Computed values

Within hybrid DFT (HSE06), Mo2CrRuN4 (P-3m1) (P-3m1 order with 9% unlike pairs) is found to have a calculated E_g of 0.00 eV.